Computed values

LAK run on hafnium titanium vanadium oxide (HfTiV2O8) (Pm, no. 6) (remark: doubtful: it includes the strain energy of another functional's geometry) finished: excess enthalpy over a mechanical mixture of Pmc21 TiVO4 and Pmc21 HfVO4 = -1.987 meV/atom